Computed values

When Ni7Sn in P-6m2 (under biaxial strain of -2.4% in the (0001) plane) is calculated with r2SCAN, the density of electronic states g(E) within roughly 0.2 eV on either side of the Fermi level is 1.156 states/eV per atom, the spin polarization near EF is -66.18 %, the largest local magnetic moment (spin contribution) is 0.736 μB, the strain energy Es is 16.19 meV per atom and the average of the two in-plane principal stresses (tension taken as positive) is -9.814 GPa.
When NdBiTe in P4/nmm is calculated with PBEsol (remark: doubtful: the run may have ended in a false, metastable or unconverged electronic or spin state), the density of electronic states g(E) within roughly 0.2 eV on either side of the Fermi level is 5.189 states/eV per atom and the spin polarization near EF is 95.19 %.
We ran HSE06 on Mn2S3 in R-3c and found that its density of electronic states g(E) within roughly 0.2 eV on either side of the Fermi level is 0.351 states/eV per atom and its largest local magnetic moment (spin contribution) is 3.485 μB.
When LaTiZr6 in P-6m2 is calculated with LDA, the density of electronic states g(E) within roughly 0.2 eV on either side of the Fermi level is 1.054 states/eV per atom.
We ran WC on Al2TeS in P4/mmm and found that its density of electronic states g(E) within roughly 0.2 eV on either side of the Fermi level is 0.350 states/eV per atom and its mean Fermi speed is 8.283 10⁵ m/s.
When Lu5FeAg4 in P4/mmm is calculated with PBEsol, the density of electronic states g(E) within roughly 0.2 eV on either side of the Fermi level is 0.828 states/eV per atom, the spin polarization near EF is -23.04 % and the largest local magnetic moment (spin contribution) is 1.326 μB.
When NbS2 in R-3m (uniaxial strain ∥ [11-20]: -2%) is calculated with rev-vdW-DF2, the density of electronic states g(E) within roughly 0.2 eV on either side of the Fermi level is 0.583 states/eV per atom, the mean Fermi speed is 4.438 10⁵ m/s, the strain energy Es is 3.448 meV per atom and the stress along the uniaxial loading direction (positive for tension) is -3.043 GPa.
We ran PBEsol on Nb4Mn3Fe in Pmmm and found that its density of electronic states g(E) within roughly 0.2 eV on either side of the Fermi level is 0.636 states/eV per atom, its spin polarization near EF is 43.16 % and its largest local magnetic moment (spin contribution) is 0.826 μB.